Computed values

With r2SCAN meta-GGA, we obtain for BaIrF6 (R-3) a mean Bader basin volume (Ba) of 23.0 Å³, a mean Bader basin volume (Ir) of 12.1 Å³ and a mean Bader basin volume (F) of 13.2 Å³.
Calculations on Sc$_{3}$CoRu$_{2}$ (P4/mmm, No. 123) with r2SCAN meta-GGA yield a volume of 16 Å³/atom.
With r2SCAN meta-GGA, we obtain for Zr$_{2}$Cu$_{7}$ (C2/m, No. 12) a unscreened plasma energy of free electrons of 3.61 eV, a least unscreened plasma energy over polarisations of 3.19 eV, a lowest plasmon of 13.87 eV, a plasmonic quality −ε1/ε2 at 633 nm of 0.40, a sunlight absorbed by an opaque piece of 37 % and a daylight through a 10 nm film of 26 %.
Calculations on SrYCoO$_{4}$ (Aem2, No. 39) with HSE06 hybrid DFT yield a computed least direct gap of 3.02 eV and a computed band gap with spin-orbit coupling of 3.00 eV.
With r2SCAN+U shifted to the HSE06 gap, we obtain for MnTiMoO6 (P42nm) a refractive index at long wavelengths of 2.91, an electronic permittivity of 8.48, a refractive index at 589 nm of 2.77, a birefringence at long wavelengths of 0.016, a birefringence at 589 nm of 0.951 and an onset of direct absorption at 1 per μm of 1.53 eV.
With r2SCAN meta-GGA, we obtain for La$_{2}$SnS$_{5}$ (Pbam, No. 55) a hole mass (along a) of 0.48 m_e, a hole mass (along c) of 0.60 m_e and a hole mass (along b) of 1.9 m_e.
Calculations on (NH$_{4}$)$_{2}$Co(SO$_{4}$)$_{2}$·6H$_{2}$O (P2$_{1}$/c, No. 14) with HSE06 hybrid DFT yield a computed band gap of 5.1 eV.
Calculations on ordered HfAs$_{0.25}$P$_{0.75}$ (R$\bar{3}$m, No. 166) with r2SCAN meta-GGA yield a nearest neighbours (Hf–P) of 2.57 Å and a nearest neighbours (Hf–As) of 2.74 Å.
Calculations on Li$_{3}$Mg$_{2}$IrO$_{6}$ (C2/m, No. 12) with r2SCAN meta-GGA yield an electrons per atom (filled shells, Ir 5d) of 6.4, a band centre from the valence band top (filled shells, Ir 5d) of -4.54 eV, an electrons per atom (filled shells, O 2p) of 5.2 and a band centre from the valence band top (filled shells, O 2p) of -3.59 eV.
With r2SCAN meta-GGA, we obtain for CuCrS$_{2}$ (copper chromium disulfide) (P3m1, No. 156) a magnetic moment of 0.0 μB/atom.
With r2SCAN meta-GGA, we obtain for PdZrF6 (R-3) a volume of 15 Å³/atom.
With r2SCAN meta-GGA, we obtain for CaMg$_{2}$MoN$_{4}$ (Pmn2$_{1}$, No. 31) a gap slope with pressure of 21.9 meV/GPa, a computed gap slope with log volume of -2.43 eV, a computed least direct gap slope with log volume of -2.81 eV and a hydrostatic bulk modulus of 111 GPa.
Calculations on Fe$_{4}$O$_{5}$F$_{3}$ (P1, No. 1) with r2SCAN+U shifted to the HSE06 gap yield a refractive index at 589 nm (at 31° from c) of 2.07, a refractive index at 589 nm (at 42° from a) of 2.71 and a refractive index at 589 nm (at 28° from b) of 2.57.
With r2SCAN meta-GGA, we obtain for KBrO$_{3}$ (potassium bromate) (R3m, No. 160) a quadrupole coupling size (Br) of 348 MHz, a highest NQR line (Br) of 174 MHz, a field gradient Vzz (O) of 19.1 ×10²¹ V/m², a field gradient's asymmetry (O) of 0.07, a quadrupole coupling size (O) of 11.8 MHz and a highest NQR line (O) of 3.54 MHz.
With r2SCAN meta-GGA, we obtain for La$_{8}$Ni$_{2}$Ru (C2/m, No. 12) a resistivity times mean free path along worst axis of 39.1 ×10⁻¹⁶ Ω m² and a spin polarisation of current of -4 %.
Calculations on ordered Rb$_{0.5}$K$_{2.5}$As (P3m1, No. 156) with r2SCAN+rVV10 shifted to the HSE06 gap yield a refractive index at long wavelengths of 2.55, an electronic permittivity of 6.52, a refractive index at 589 nm of 3.27, a birefringence at long wavelengths of 0.183, a birefringence at 589 nm of 0.189 and an onset of direct absorption at 1 per μm of 0.87 eV.
With r2SCAN meta-GGA, we obtain for CdPdO3 (R-3) a distance to the next valence band of 0.30 eV.
Calculations on K$_{2}$MgPa$_{2}$Se$_{6}$ (C2/m, No. 12) with r2SCAN+rVV10 shifted to the HSE06 gap yield a computed onset above band gap of 0.02 eV, an onset of direct absorption at 10 per μm of 4.32 eV, a direct absorption at 589 nm of 0.00 per μm and an efficiency of an ideal solar cell 0.5 μm thick by direct absorption of 13.2 %.
With r2SCAN meta-GGA, we obtain for RbAu$_{4}$Ga$_{4}$ (I4/m, No. 87) a nearest neighbours (Au–Ga) of 2.59 Å and a nearest neighbours (Rb–Au) of 3.40 Å.
Calculations on Sc$_{13}$Co$_{2}$ (P$\bar{1}$, No. 2) with r2SCAN meta-GGA yield a volume of 23 Å³/atom.
With r2SCAN+U, we obtain for Nd$_{3}$FeO$_{6}$ (Cmc2$_{1}$, No. 36) an other spins edge below the valence band top of 0.25 eV and an other spins edge above the conduction band bottom of 1.22 eV.
With r2SCAN+U, we obtain for MnInF6 (P-1) a mean Bader charge (Mn) of 2.09 e, a mean Bader charge (In) of 2.24 e and a mean Bader charge (F) of -0.72 e.
Calculations on Y6InSi2 (Immm) with r2SCAN meta-GGA yield a mean Bader basin volume (Y) of 22.2 Å³, a mean Bader basin volume (In) of 45.8 Å³ and a mean Bader basin volume (Si) of 30.6 Å³.
Calculations on C$_{7}$H$_{5}$O$_{2}$I (P2$_{1}$, No. 4) with HSE06 hybrid DFT yield a computed band gap of 3.0 eV.